Computed values

Ba3In2Bi4 (C2/m), +1.5% uniaxial strain along [001], other dimensions held | PET-OMAD-S (machine-learned potential) | energy difference ΔE with respect to the unstrained lattice: 1.097 meV/atom | uniaxial stress σ (positive in tension): 0.599 GPa
C11b AlCr<sub>2</sub>, +0.5% axial strain in the [001] direction | DFT-HSE06 | calculated bandgap energy: 0.00 eV
B2 RuV, CsCl-type starting geometry | WC | calculated bandgap energy: 0.00 eV; vs experimental value: band gap = 0 eV (CsCl type, a metal, no gap)
UAg<sub>2</sub>O<sub>4</sub> (I4/mmm, #139) | DFT-HSE06 | crystallographic density D<sub>x</sub>: 7.897 g/cm3 | average nearest-neighbor distance: 2.066 angstrom | unit-cell edge length a: 4.410 angstrom | cell length c: 11.20 angstrom | mean distance between the Ag site and its first-shell neighbors: 2.238 angstrom
Pb<sub>2</sub>Tl<sub>2</sub>KCs (P4mm, #99) | DFT-HSE06 (remark: doubtful: the k-mesh, or the interpolation on it, may be too coarse) | DOS within ~0.2 eV of E<sub>F</sub>: 0.191 states/eV per atom
Fe5Ge (P4/mmm) | DFT-PBEsol (remark: doubtful: it relaxed to a cell whose proportions differ from the given one's by over 8%) | DOS within ~0.2 eV of E<sub>F</sub>: 0.980 states/eV per atom | spin polarisation in the vicinity of the Fermi level: 19.48 % | G<sub>VRH</sub>: 87.54 GPa | polycrystalline Young's modulus (Hill): 228.1 GPa | C<sub>11</sub>: 242.9 GPa | C<sub>12</sub>: 140.6 GPa
In<sub>6</sub>NiCo<sub>5</sub> (Cmmm, #65) | DFT-PBEsol | net magnetization: 0.19 Bohr magnetons per atom
Ag<sub>2</sub>Au<sub>2</sub>Ti<sub>7</sub>Zr (I4mm, #107), biaxially strained by +1.5% in the (001) plane | DFT-r2SCAN | unit-cell edge length a: 4.336 angstrom | cell length c: 22.63 angstrom | crystallographic density D<sub>x</sub>: 8.086 g/cm3 | average nearest-neighbor distance: 2.837 angstrom | shortest bond length from Zr to its first coordination sphere: 2.934 angstrom | longest Zr bond length in the first coordination shell: 3.068 angstrom